{"compound": "bare W(100)", "system": "one impact of a neutral 25 eV He atom, incident along the normal, on a line that passes 1.18 Å from W at the top and 1.37 Å from W 1.5 Å below the top, slab at 0 K, at the moment of the greatest force on the projectile", "method": "r2SCAN+rVV10 on r2SCAN geometries", "remark": "not checked against measurements; one trajectory, not a mean", "potential energy (relative to the slab at rest and the projectile far away) [eV]": 20.06}
{"compound": "GeBrI3 → GeBrI2 + I (gas phase)", "method": "CCSD(T)//ωB97X-D3(BJ)", "remark": "not checked against measurements", "bond dissociation energy at 0 K [eV]": 2.30}
{"compound": "aluminium nitride (AlN)", "space_group": "P6_3mc, hexagonal", "system": "ordered substitutional alloy with Mg occupying 1/8 of the Al sites, B4 parent lattice, cell formula Al7MgN8, cell symmetry P3m1, total charge 0, tensile axis [0001], uniaxial stress conditions", "method": "RPBE", "true tensile stress (at 1% tensile strain) [GPa]": 2.39, "true tensile stress (at 2.5% tensile strain) [GPa]": 6.31, "true tensile stress (at 5% tensile strain) [GPa]": 13.2, "true tensile stress (at 7.5% tensile strain) [GPa]": 20.0, "true tensile stress (at 10% tensile strain) [GPa]": 26.0, "true tensile stress (at 12.5% tensile strain) [GPa]": 30.6}
{"compound": "non-crystalline In–Ga–Zn oxide with [In]:[Ga]:[Zn] = 3:1:2", "system": "H atom (of a hydroxyl; nearest O at 0.977 and 2.04 Å; its O has In at 2.14 Å (which has 6 O), In at 2.31 Å (6 O), In at 2.46 Å (6 O)) at interstitial H (charge +1; as a hydroxyl; nearest metals In at 2.6 Å, In at 2.7 Å, In at 2.8 Å, Ga at 2.8 Å and In at 2.9 Å)", "method": "HSE06 on r2SCAN geometries", "remark": "such values missed their lab check, which had only other elements; a learned potential made the glass", "quadrupole coupling C_Q of ²H [MHz]": 0.262, "field-gradient asymmetry η": 0.02}
{"compound": "amorphous InGaZnO4", "system": "Zn atom (bonded to 3 O; to 4 O without the defect; 2.68 Å from the defect) at interstitial H (charge -1; as a hydroxyl; nearest metals Ga at 2.4 Å, Zn at 2.7 Å, In at 2.7 Å, Ga at 2.9 Å and Ga at 3.0 Å)", "method": "LAK on r2SCAN geometries", "remark": "such values missed their lab check; a learned potential made the glass; metals trap two of the electrons, and in HSE06 such forms are almost never as stable as charge +1; includes a lasting rearrangement of the glass", "quadrupole coupling C_Q of ⁶⁷Zn [MHz]": 52.2}
{"compound": "gaseous TiClBr3⁺", "system": "doublet, cation of: tribromochlorotitanium", "method": "ωB97X-D3(BJ)", "lowest Hirshfeld spin population on one Br atom": 0.01, "highest Hirshfeld spin population on one Br atom": 0.51}
{"compound": "gaseous MoCl3Br2", "system": "name: dibromotrichloromolybdenum", "method": "PBE0-D3(BJ)//ωB97X-D3(BJ)", "remark": "not checked against measurements", "vertical ionization energy [eV]": 9.04, "vertical electron affinity [eV]": 3.64, "adiabatic electron affinity [eV]": 4.16, "anion vertical detachment energy [eV]": 4.23}
{"compound": "disilicon dinitride oxide (Si2N2O)", "space_group": "Cmc2_1, orthorhombic", "system": "Cu_Si, charge +1, spin 2, about C1 symmetry, nucleus: O with 1 Si at 1.61 Å and 1 Cu at 1.78 Å, 1.78 Å from the atom with the most spin", "method": "HSE06", "principal ¹⁷O hyperfine value (smallest in size) [MHz]": -0.45, "principal ¹⁷O hyperfine value (middle in size) [MHz]": -12.8, "principal ¹⁷O hyperfine value (largest in size) [MHz]": -18.8, "core-polarization part of the isotropic ¹⁷O hyperfine coupling [MHz]": 8.49}
{"compound": "tantalum monoarsenide (TaAs)", "space_group": "I4_1md, tetragonal", "system": "suspended 1.24 nm diameter [100]-oriented nanowire, 24-atom Ta12As12 repeat unit", "method": "RPBE on rescaled r2SCAN geometries", "remark": "partly reconstructed from the ideal cut; its moments gain little, and may vanish with more k-points", "density of states at the Fermi level [states/(eV atom)]": 0.531}
{"compound": "CaF2-type cobalt disilicide", "system": "Si-vacancy-assisted migration of Si-site Ge, path: the lowest for long-range travel", "method": "PBEsol", "remark": "a rival form or path lies close; not checked against measurements", "migration barrier at a hydrostatic volume change of -1.5% [eV]": 1.746, "migration barrier at a hydrostatic volume change of +1.5% [eV]": 1.666, "migration barrier at -2% biaxial strain in the (001) plane in the most favourable orientation [eV]": 1.604, "migration barrier at +2% biaxial strain in the (001) plane in the most favourable orientation [eV]": 1.502, "migration barrier at -1% strain under uniaxial stress along [100] in the most favourable orientation [eV]": 1.665, "migration barrier at +1% strain under uniaxial stress along [100] in the most favourable orientation [eV]": 1.667}
{"compound": "otherwise H-passivated 4H-SiC(000-1) surface with bilayer-high steps", "system": "reaction SiH4(g) → SiH3* + H* (dissociative adsorption; SiH3 goes to the C atom and H to the Si atom) at an atom of a step's edge and a top atom bonded to it (bare Si and bare C), in-plane supercell area 2.62 nm²", "method": "transition-state theory on ωB97M-V//r2SCAN+rVV10", "remark": "r2SCAN+rVV10 missed its lab check on barriers", "log10 of the rate of crossing the barrier in s⁻¹ (from the gas at 1 Torr, per free site, 1100 °C)": 2.9, "log10 of the rate of crossing the barrier in s⁻¹ (from the gas at 1 Torr, per free site, 1350 °C)": 3.0, "log10 of the rate of crossing the barrier in s⁻¹ (from the gas at 1 Torr, per free site, 1600 °C)": 3.0, "log10 of the rate constant of crossing the barrier in s⁻¹ (from the adsorbed state, 1100 °C)": 10.5}
{"compound": "polar orthorhombic (Pca21) HfO2 with Ce on 6.25% of the cation sites", "system": "(001) film at -1% biaxial strain, one quasi-random Hf30Ce2O64 cell, uniform polarization reversal with the polar and spacer layers swapping roles", "method": "r2SCAN+rVV10", "mean travel of the anions relative to the cations [Å]": 0.571, "effective charge of an anion over its travel [e]": -1.98}